Calculated properties

Q: What does r2SCAN give for Ca2PdGe3 [P6/mmm]?
A: The number of 4d electrons per palladium atom in filled states is 9.5, the normalized first moment of the occupied Pd 4d projected density of states about E_F is -3.21 eV, the number of 4s electrons per germanium atom in filled states is 1.5, the normalized first moment of the occupied Ge 4s projected density of states about E_F is -8.77 eV, the number of 4p electrons per germanium atom in filled states is 3.3 and the normalized first moment of the occupied Ge 4p projected density of states about E_F is -2.84 eV.

Task: estimate the r2SCAN result for orthorhombic CaPd₃P [Aea2, no. 41].
Answer: number of 4d electrons per palladium atom in filled states 9.3, normalized first moment of the occupied Pd 4d projected density of states about E_F -3.12 eV, number of 3p electrons per phosphorus atom in filled states 3.8 and normalized first moment of the occupied P 3p projected density of states about E_F -4.55 eV

Task: estimate the r2SCAN result for trigonal ordered Ba₀.₅Ca₀.₅Ga₂O₄ [P-31m, no. 162].
Answer: number of 5p electrons per barium atom in filled states 5.9, occupied Ba 5p band center relative to the valence band maximum -10.64 eV, number of 4s electrons per gallium atom in filled states 0.5, occupied Ga 4s band center relative to the valence band maximum -5.42 eV, number of 4p electrons per gallium atom in filled states 0.8 and occupied Ga 4p band center relative to the valence band maximum -3.11 eV

Task: estimate the r2SCAN+rVV10 result for triclinic C₁₄H₁₁NO₄S [P-1, no. 2].
Answer: number of 2p electrons per carbon atom in filled states 2.7, occupied C 2p band center relative to the valence band maximum -5.12 eV, number of 1s electrons per hydrogen atom in filled states 0.7, occupied H 1s band center relative to the valence band maximum -5.79 eV, number of 2p electrons per oxygen atom in filled states 4.4 and occupied O 2p band center relative to the valence band maximum -4.37 eV

Q: What does r2SCAN+U give for trigonal Sr₃Mn₂RuO₉ [P-3m1, no. 164]?
A: The number of 3d electrons per manganese atom in filled states is 4.8, the normalized first moment of the occupied Mn 3d projected density of states about E_F is -4.46 eV, the number of 4d electrons per ruthenium atom in filled states is 5.6, the normalized first moment of the occupied Ru 4d projected density of states about E_F is -4.94 eV, the number of 2p electrons per oxygen atom in filled states is 5.1 and the normalized first moment of the occupied O 2p projected density of states about E_F is -3.41 eV.

Task: estimate the r2SCAN+rVV10 result for monoclinic C₁₀H₁₅ClN₄O₄ [P2₁, no. 4].
Answer: number of 2p electrons per carbon atom in filled states 2.6, occupied C 2p band center relative to the valence band maximum -5.87 eV, number of 1s electrons per hydrogen atom in filled states 0.7, occupied H 1s band center relative to the valence band maximum -5.86 eV, number of 2p electrons per oxygen atom in filled states 4.5 and occupied O 2p band center relative to the valence band maximum -3.78 eV

Q: What does r2SCAN give for monoclinic KAmHfZrO₆ [Cm, no. 8]?
A: The number of 5d electrons per hafnium atom in filled states is 1.7, the occupied Hf 5d band center relative to the valence band maximum is -4.05 eV, the number of 4d electrons per zirconium atom in filled states is 1.8, the occupied Zr 4d band center relative to the valence band maximum is -4.00 eV, the number of 2p electrons per oxygen atom in filled states is 4.9 and the occupied O 2p band center relative to the valence band maximum is -3.04 eV.

Q: What does r2SCAN give for monoclinic Ca₃Zn₂Si₂ [C2/m, no. 12]?
A: The number of 3d electrons per zinc atom in filled states is 10, the normalized first moment of the occupied Zn 3d projected density of states about E_F is -7.56 eV, the number of 3p electrons per silicon atom in filled states is 4.0 and the normalized first moment of the occupied Si 3p projected density of states about E_F is -2.18 eV.

Q: What does r2SCAN give for orthorhombic MnFeSi [Pnma, no. 62]?
A: The number of 3d electrons per manganese atom in filled states is 5.8, the normalized first moment of the occupied Mn 3d projected density of states about E_F is -2.73 eV, the number of 3d electrons per iron atom in filled states is 6.9, the normalized first moment of the occupied Fe 3d projected density of states about E_F is -2.68 eV, the number of 3p electrons per silicon atom in filled states is 3.2 and the normalized first moment of the occupied Si 3p projected density of states about E_F is -4.43 eV.

Task: estimate the r2SCAN+U result for monoclinic Ge₂VO₆ [C2/c, no. 15].
Answer: number of 2p electrons per oxygen atom in filled states 5.0 and occupied O 2p band center relative to the valence band maximum -3.84 eV

Task: estimate the r2SCAN result for orthorhombic LiAcTh₂N₄ [Cmcm, no. 63].
Answer: number of 5f electrons per thorium atom in filled states 0.7, occupied Th 5f band center relative to the valence band maximum -1.38 eV, number of 2p electrons per nitrogen atom in filled states 4.0 and occupied N 2p band center relative to the valence band maximum -1.67 eV

Task: estimate the r2SCAN+U result for BaYFe2O5 [P4/mmm].
Answer: number of 5p electrons per barium atom in filled states 5.9, occupied Ba 5p band center relative to the valence band maximum -12.83 eV, number of 4d electrons per yttrium atom in filled states 1.2, occupied Y 4d band center relative to the valence band maximum -4.73 eV, number of 3d electrons per iron atom in filled states 5.9 and occupied Fe 3d band center relative to the valence band maximum -6.03 eV

Task: estimate the r2SCAN result for BaPd2Al9 [P6/mmm].
Answer: number of 5p electrons per barium atom in filled states 5.9, normalized first moment of the occupied Ba 5p projected density of states about E_F -14.33 eV, number of 4d electrons per palladium atom in filled states 9.3, normalized first moment of the occupied Pd 4d projected density of states about E_F -5.63 eV, number of 3p electrons per aluminum atom in filled states 2.2 and normalized first moment of the occupied Al 3p projected density of states about E_F -4.02 eV

Task: estimate the r2SCAN result for hexagonal Nd₅Co₁₉B₆ [P6/mmm, no. 191].
Answer: number of 5d electrons per neodymium atom in filled states 2.5, normalized first moment of the occupied Nd 5d projected density of states about E_F -2.85 eV, number of 3d electrons per cobalt atom in filled states 7.8, normalized first moment of the occupied Co 3d projected density of states about E_F -2.36 eV, number of 2p electrons per boron atom in filled states 2.6 and normalized first moment of the occupied B 2p projected density of states about E_F -3.92 eV

Q: What does r2SCAN give for orthorhombic Ba₃Zn₈Al₃ [Immm, no. 71]?
A: The number of 5p electrons per barium atom in filled states is 6.0, the normalized first moment of the occupied Ba 5p projected density of states about E_F is -13.72 eV, the number of 3d electrons per zinc atom in filled states is 10, the normalized first moment of the occupied Zn 3d projected density of states about E_F is -7.47 eV, the number of 3p electrons per aluminum atom in filled states is 3.1 and the normalized first moment of the occupied Al 3p projected density of states about E_F is -2.93 eV.

Q: What does r2SCAN+rVV10 give for monoclinic C₇H₈BiBr₃Te [P2₁/c, no. 14]?
A: The number of 6s electrons per bismuth atom in filled states is 2.0, the occupied Bi 6s band center relative to the valence band maximum is -9.69 eV, the number of 6p electrons per bismuth atom in filled states is 2.2, the number of 2p electrons per carbon atom in filled states is 3.2, the number of 1s electrons per hydrogen atom in filled states is 0.7 and the occupied H 1s band center relative to the valence band maximum is -5.38 eV.

Q: What does r2SCAN+U give for Ba3La2Cr2Ti3O15 [Cmmm]?
A: The number of 3d electrons per chromium atom in filled states is 4.1, the occupied Cr 3d band center relative to the valence band maximum is -2.30 eV, the number of 3d electrons per titanium atom in filled states is 1.9, the occupied Ti 3d band center relative to the valence band maximum is -3.98 eV, the number of 2p electrons per oxygen atom in filled states is 5.0 and the occupied O 2p band center relative to the valence band maximum is -3.01 eV.

Q: What does r2SCAN give for CrP [P63/mmc]?
A: The number of 3d electrons per chromium atom in filled states is 5.0, the normalized first moment of the occupied Cr 3d projected density of states about E_F is -2.80 eV, the number of 3p electrons per phosphorus atom in filled states is 3.8 and the normalized first moment of the occupied P 3p projected density of states about E_F is -3.97 eV.

Task: estimate the r2SCAN result for monoclinic Mn₂Ga₉ [P2₁/c, no. 14].
Answer: number of 3d electrons per manganese atom in filled states 5.8, normalized first moment of the occupied Mn 3d projected density of states about E_F -2.72 eV, number of 4s electrons per gallium atom in filled states 1.1, normalized first moment of the occupied Ga 4s projected density of states about E_F -6.21 eV, number of 4p electrons per gallium atom in filled states 2.0 and normalized first moment of the occupied Ga 4p projected density of states about E_F -3.92 eV

Task: estimate the r2SCAN result for monoclinic WNi [P2₁/m, no. 11].
Answer: number of 5d electrons per tungsten atom in filled states 5.1, normalized first moment of the occupied W 5d projected density of states about E_F -2.96 eV, number of 3d electrons per nickel atom in filled states 8.8 and normalized first moment of the occupied Ni 3d projected density of states about E_F -2.29 eV

Q: What does r2SCAN+rVV10 give for triclinic C₁₆H₁₂N₂O₆Zn [P-1, no. 2]?
A: The number of 2p electrons per carbon atom in filled states is 2.7, the occupied C 2p band center relative to the valence band maximum is -4.89 eV, the number of 2p electrons per oxygen atom in filled states is 4.8 and the occupied O 2p band center relative to the valence band maximum is -3.30 eV.

Task: estimate the r2SCAN result for TaNi6Cu5 [P2/m].
Answer: number of 5d electrons per tantalum atom in filled states 4.2, normalized first moment of the occupied Ta 5d projected density of states about E_F -3.51 eV, number of 3d electrons per nickel atom in filled states 8.9, normalized first moment of the occupied Ni 3d projected density of states about E_F -1.80 eV, number of 3d electrons per copper atom in filled states 9.7 and normalized first moment of the occupied Cu 3d projected density of states about E_F -3.04 eV

Task: estimate the r2SCAN+rVV10 result for Cu2CdI3Br [Cm].
Answer: number of 3d electrons per copper atom in filled states 9.9, occupied Cu 3d band center relative to the valence band maximum -1.18 eV, number of 4d electrons per cadmium atom in filled states 10, occupied Cd 4d band center relative to the valence band maximum -9.03 eV, number of 5p electrons per iodine atom in filled states 5.5 and occupied I 5p band center relative to the valence band maximum -3.20 eV

Task: estimate the r2SCAN result for trigonal Sc₃ZrC₂Sb₂ [P3m1, no. 156].
Answer: number of 5p electrons per antimony atom in filled states 3.6 and normalized first moment of the occupied Sb 5p projected density of states about E_F -3.33 eV

Task: estimate the r2SCAN result for tetragonal CaPbZn₂F₈ [I-4, no. 82].
Answer: number of 6s electrons per lead atom in filled states 1.9, occupied Pb 6s band center relative to the valence band maximum -3.99 eV, number of 6p electrons per lead atom in filled states 0.6, occupied Pb 6p band center relative to the valence band maximum -3.61 eV, number of 3d electrons per zinc atom in filled states 9.9 and occupied Zn 3d band center relative to the valence band maximum -3.57 eV

Q: What does r2SCAN give for trigonal GdMg₂MnH₈ [P-3m1, no. 164]?
A: The number of 1s electrons per hydrogen atom in filled states is 1.3 and the occupied H 1s band center relative to the valence band maximum is -4.49 eV.

Q: What does r2SCAN+rVV10 give for rhombohedral Ga₂TaNb₂S₆ [R32, no. 155]?
A: The number of 3p electrons per sulfur atom in filled states is 4.4 and the normalized first moment of the occupied S 3p projected density of states about E_F is -3.82 eV.

Task: estimate the r2SCAN+rVV10 result for monoclinic CsTl₂U₃Se₈ [Cm, no. 8].
Answer: number of 5f electrons per uranium atom in filled states 2.8, normalized first moment of the occupied U 5f projected density of states about E_F -0.95 eV, number of 4p electrons per selenium atom in filled states 4.4 and normalized first moment of the occupied Se 4p projected density of states about E_F -2.33 eV

Q: What does r2SCAN+U+rVV10 give for Ni5(TeO3)4Cl2 [C2/c]?
A: The number of 3p electrons per chlorine atom in filled states is 5.6, the occupied Cl 3p band center relative to the valence band maximum is -1.79 eV, the number of 2p electrons per oxygen atom in filled states is 5.1 and the occupied O 2p band center relative to the valence band maximum is -3.14 eV.

Q: What does r2SCAN give for tetragonal NdPt₂Ge₂ [I4/mmm, no. 139]?
A: The number of 5d electrons per neodymium atom in filled states is 2.1, the normalized first moment of the occupied Nd 5d projected density of states about E_F is -2.72 eV, the number of 5d electrons per platinum atom in filled states is 9.0, the normalized first moment of the occupied Pt 5d projected density of states about E_F is -3.75 eV, the number of 4s electrons per germanium atom in filled states is 1.4 and the normalized first moment of the occupied Ge 4s projected density of states about E_F is -9.62 eV.

Q: What does r2SCAN give for La3Ga4Si2 [C2/m]?
A: The number of 4p electrons per gallium atom in filled states is 2.2, the normalized first moment of the occupied Ga 4p projected density of states about E_F is -2.91 eV, the number of 3p electrons per silicon atom in filled states is 2.8 and the normalized first moment of the occupied Si 3p projected density of states about E_F is -3.11 eV.

Task: estimate the r2SCAN+rVV10 result for cubic Rb₄SrU₃S₁₂ [Im-3m, no. 229].
Answer: number of 4p electrons per rubidium atom in filled states 6.0, occupied Rb 4p band center relative to the valence band maximum -10.25 eV, number of 6d electrons per uranium atom in filled states 3.0, number of 5f electrons per uranium atom in filled states 2.8, occupied U 5f band center relative to the valence band maximum -1.61 eV and number of 3p electrons per sulfur atom in filled states 4.5